Simulation summary

| compound | case | functional | remark | crystallographic density [g cm⁻³] | effective phonon frequency of the polar modes [cm^-1] |
|---|---|---|---|---|---|
| t-Hf0.5Zr0.5O2 (P42/nmc) with 3.12% N on the anion sites and 1.56% compensating O vacancies (per O site) | in-plane lattice fixed to the polar phase's (111) plane at -2% biaxial strain, most stable orientation of this phase, one Hf16Zr16O61N2 special quasirandom structure | r²SCAN+rVV10 | the tetragonal cell is distorted, and is tetragonal only on average | 8.343 | 230 |